formula; case; theory; remark; work-function-corrected Mo 3d5/2 BE shift (adsorbate-free surface Φ added) relative to Mo coordinated by 2 O and 2 Cl in gas-phase MoO2Cl2 [eV]
pristine Cu(111); "Mo atom (in Cl2MoO; bonded to O and 2 Cl, and to 4 Cu of the surface) of the adsorbed product of the step MoO2Cl2 → MoOCl2* + O*, at a coverage of 1.14/nm²"; RPBE ΔSCF on r2SCAN+rVV10 geometries; "not checked against measurements; not fully relaxed in its magnetic state; the product may have lower forms; less sure for a transition metal in a compound"; -5.71